Simulation summary

| formula | symmetry | functional | result |
|---|---|---|---|
| Be2K2Na4O5 | P4_2/mnm, #136 | r²SCAN shifted to the HSE06 gap | refractive index at long wavelengths 1.60; electronic permittivity 2.55; refractive index at 589 nm 1.62; birefringence at long wavelengths 0.005; birefringence at 589 nm 0.005; Abbe number 37 |
| K3TaTe2S2 | Fmm2 | r²SCAN+rVV10 | electron density of states mass 1.3 m_e; effective density of conduction states at 300 K 3.9e+19 per cm³; distance to the next conduction band 0.18 eV; hole mass 0.87 m_e; hole density of states mass 1.2 m_e; effective density of valence states at 300 K 3.3e+19 per cm³ |